First-principles data

When tetragonal Sc2FeAl4Si2 (I4/mmm) is calculated with r²SCAN, the hyperbolic bandwidth is 0.00 eV, the chroma √(a*² + b*²) is 3, the lightness L* is 73, the a* (CIE 1976 L*a*b*) is 2, the color coordinate b* is 2.7 and the lowest plasma energy ħω_p over all polarisations is 2.49 eV.
When cubic HfTa3C4 (Pm-3m) is calculated with r²SCAN, the hyperbolic bandwidth is 0.00 eV, the chroma √(a*² + b*²) is 25, the lightness L* is 71, the a* (CIE 1976 L*a*b*) is 13, the color coordinate b* is 21.6 and the lowest plasma energy ħω_p over all polarisations is 7.43 eV.
We ran r²SCAN on cubic Pa2Co6B (Fm-3m) and found that its hyperbolic bandwidth is 0.00 eV, its chroma √(a*² + b*²) is 2, its lightness L* is 77.5, its a* (CIE 1976 L*a*b*) is 2, its color coordinate b* is -2 and its lowest plasma energy ħω_p over all polarisations is 2.99 eV.
When orthorhombic BaPdGe2 (Cmcm) is calculated with r²SCAN, the hyperbolic bandwidth is 0.00 eV, the chroma √(a*² + b*²) is 7, the lightness L* is 72, the a* (CIE 1976 L*a*b*) is 3, the color coordinate b* is 6 and the lowest plasma energy ħω_p over all polarisations is 2.42 eV.
We ran r²SCAN on tetragonal NdAuGa3 (I4mm) and found that its hyperbolic bandwidth is 0.00 eV, its chroma √(a*² + b*²) is 3, its lightness L* is 83, its a* (CIE 1976 L*a*b*) is -1, its color coordinate b* is 3 and its lowest plasma energy ħω_p over all polarisations is 4.01 eV.
We ran r²SCAN on U2Co3Si (P63/mmc) and found that its hyperbolic bandwidth is 0.00 eV, its chroma √(a*² + b*²) is 3, its lightness L* is 82, its a* (CIE 1976 L*a*b*) is 1, its color coordinate b* is 3 and its lowest plasma energy ħω_p over all polarisations is 2.29 eV.
We ran r²SCAN on orthorhombic TaSe5 (Cmcm) and found that its hyperbolic bandwidth is 0.14 eV, its chroma √(a*² + b*²) is 6, its lightness L* is 67, its a* (CIE 1976 L*a*b*) is 2, its color coordinate b* is 6 and its lowest plasma energy ħω_p over all polarisations is 0.68 eV.
We ran r²SCAN on orthorhombic Ca3Pd2Ga2 (Pbcm) and found that its hyperbolic bandwidth is 0.00 eV, its chroma √(a*² + b*²) is 6, its lightness L* is 84, its a* (CIE 1976 L*a*b*) is -2, its color coordinate b* is 6 and its lowest plasma energy ħω_p over all polarisations is 1.48 eV.
When Ta3Al (Cmcm) is calculated with r²SCAN, the hyperbolic bandwidth is 0.00 eV, the chroma √(a*² + b*²) is 4, the lightness L* is 79, the a* (CIE 1976 L*a*b*) is -1, the color coordinate b* is 4 and the lowest plasma energy ħω_p over all polarisations is 2.62 eV.
When monoclinic FeCo4Ga (C2/m) is calculated with r²SCAN, the hyperbolic bandwidth is 0.00 eV, the chroma √(a*² + b*²) is 5, the lightness L* is 78.9, the a* (CIE 1976 L*a*b*) is 3, the color coordinate b* is 4 and the lowest plasma energy ħω_p over all polarisations is 5.79 eV.
We ran r²SCAN on hexagonal LaIrSn (P-62m) and found that its hyperbolic bandwidth is 0.00 eV, its chroma √(a*² + b*²) is 4, its lightness L* is 75, its a* (CIE 1976 L*a*b*) is 3, its color coordinate b* is -3 and its lowest plasma energy ħω_p over all polarisations is 2.62 eV.
When tetragonal FeCo2 (P4/mmm) is calculated with r²SCAN, the hyperbolic bandwidth is 0.00 eV, the chroma √(a*² + b*²) is 3, the lightness L* is 76, the a* (CIE 1976 L*a*b*) is 3, the color coordinate b* is -1 and the lowest plasma energy ħω_p over all polarisations is 6.99 eV.
We ran r²SCAN+rVV10 on hexagonal ZrNi2Be3 (P6/mmm) and found that its hyperbolic bandwidth is 0.00 eV, its chroma √(a*² + b*²) is 6, its lightness L* is 79, its a* (CIE 1976 L*a*b*) is 3, its color coordinate b* is 6 and its lowest plasma energy ħω_p over all polarisations is 3.72 eV.
We ran r²SCAN on tetragonal VMo4Si3 (I4/mcm) and found that its hyperbolic bandwidth is 0.00 eV, its chroma √(a*² + b*²) is 2, its lightness L* is 78.5, its a* (CIE 1976 L*a*b*) is 2, its color coordinate b* is 0.0 and its lowest plasma energy ħω_p over all polarisations is 2.99 eV.
When cubic BaPt6P2 (Pa-3) is calculated with r²SCAN, the hyperbolic bandwidth is 0.00 eV, the chroma √(a*² + b*²) is 2, the lightness L* is 75, the a* (CIE 1976 L*a*b*) is 0.00, the color coordinate b* is 2 and the lowest plasma energy ħω_p over all polarisations is 2.00 eV.
When orthorhombic NbOsB (Pbam) is calculated with r²SCAN, the hyperbolic bandwidth is 0.00 eV, the chroma √(a*² + b*²) is 1, the lightness L* is 79, the a* (CIE 1976 L*a*b*) is 0.00, the color coordinate b* is -1 and the lowest plasma energy ħω_p over all polarisations is 1.65 eV.